{"compound": "Ta2O5", "space_group": "Pmmn", "system": "As(O) (site 1 of 3), 10% As", "method": "DFT (r2SCAN)", "remark": "doubtful: the moment doesn't fit the electron count, so bands are partly filled on this k-mesh", "total magnetization of the cell [Bohr magnetons]": 0.803, "highest spin moment of any atom [Bohr magnetons]": 0.408}